First-principles data

1. excess V atom in non-crystalline Pd₈₀Si₂₀, seeded in the largest open-volume sites and relaxed, site-averaged: PBEsol on r2SCAN geometries (remark: the same calculation in r2SCAN missed its lab check; a learned potential made the glass; single hops understate the barrier to diffusion) single-hop diffusion barrier, easiest hop 0.94 eV
2. excess Nb atom in non-crystalline Ru₅₀Zr₅₀, seeded in the largest open-volume sites and relaxed, site-averaged: DFT (r2SCAN) (remark: this method missed its lab check; a learned potential made the glass; some hops end in hardly any well; single hops understate the barrier to diffusion) single-hop diffusion barrier, easiest hop 1.29 eV
3. an extra W atom in amorphous Ru46W28N26, relaxed from the largest voids, mean over sites: RPBE on r2SCAN geometries (remark: the same calculation in r2SCAN missed its lab check; a learned potential made the glass; single hops understate the barrier to diffusion) single-hop diffusion barrier, easiest hop 1.47 eV, solution energy at the transition state of the lowest-barrier hop (bulk W reference) 1.97 eV
4. excess La atom in non-crystalline Ir₄₅Ta₅₅, seeded in the largest open-volume sites and relaxed, site-averaged: RPBE on r2SCAN geometries (remark: the same calculation in r2SCAN missed its lab check; a learned potential made the glass; other atoms move most in some hops; some hops end in hardly any well; single hops understate the barrier to diffusion) single-hop diffusion barrier, easiest hop 2.15 eV
5. excess Hf atom in non-crystalline Ta₄₀W₃₅Si₂₅, seeded in the largest open-volume sites and relaxed, site-averaged: RPBE on r2SCAN geometries (remark: the same calculation in r2SCAN missed its lab check; a learned potential made the glass; some hops don't start from their lowest state; single hops understate the barrier to diffusion) single-hop diffusion barrier, easiest hop 1.57 eV, solution energy at the transition state of the lowest-barrier hop (bulk Hf reference) 3.15 eV
6. excess B atom in non-crystalline W₂C, seeded in the largest open-volume sites and relaxed, site-averaged: RPBE on r2SCAN geometries (remark: the same calculation in r2SCAN missed its lab check; a learned potential made the glass; the glass settled further at some sites; other atoms move most in some hops; some hops end in hardly any well; single hops understate the barrier to diffusion) single-hop diffusion barrier, easiest hop 0.90 eV, solution energy at the transition state of the lowest-barrier hop (bulk B reference) 0.71 eV
7. excess Ga atom in non-crystalline Ta₄N₅, seeded in the largest open-volume sites and relaxed, site-averaged: DFT (r2SCAN) (remark: this method missed its lab check; a learned potential made the glass; some hops end in hardly any well; other atoms move most in some hops; some hops don't start from their lowest state; single hops understate the barrier to diffusion) single-hop diffusion barrier, easiest hop 1.13 eV